| Compound | Case | Theory | Result |
|---|---|---|---|
| α-quartz SiO2(0001) hydroxylated with 9.7 geminal silanols per square nanometre | reaction O-H* + InMe3 → O-InMe2* + CH4 (first ligand exchange), 1.44 nm² cell | r2SCAN+rVV10 | length of the new In-O bond in the product 2.12 Å |
| bare wz-ZnO(10-10) surface | reaction InMe3 → InMe2* + Me* (dissociative adsorption), 1.34 nm² cell | r2SCAN+rVV10 | length of the new In-O bond in the product 2.27 Å; length of the new C-Zn bond in the product 1.97 Å |